DFT results

Compound  Symmetry  Method  Remark  Magnetic moment per atom [μ_B/atom]
orthorhombic barium manganese tetrafluoride  Cmc21, orthorhombic  r2SCAN+U  -  0.0
NiPdSi  Pnma  r2SCAN meta-GGA  -  0.0
monoclinic Tl3ScAs4O16  C2/m, monoclinic  r2SCAN+rVV10  -  0.0
tetragonal HgMo2RbSb5  I4/mcm, tetragonal  r2SCAN meta-GGA  -  0.0
Hf9Ta7N24  P-1  r2SCAN meta-GGA  -  0.0
tetragonal Ti3Mg5Li2O5N3F2  P4mm, tetragonal  r2SCAN+rVV10  -  0.0
UV30C30H  R-3  r2SCAN meta-GGA  -  0.0
Li24MgZn7P4  P3m1  r2SCAN meta-GGA  -  0.0
rhombohedral CuPdY3  R3, rhombohedral  r2SCAN meta-GGA  the magnetic order is undecided  0.1
monoclinic Ni2Sr2GeP  P21, monoclinic  r2SCAN meta-GGA  -  0.0
BaBiMn3AlO7  P31c  HSE06 hybrid DFT  the magnetic order is undecided  0.0
orthorhombic VCu2CsTe4  Ama2, orthorhombic  r2SCAN meta-GGA  -  0.0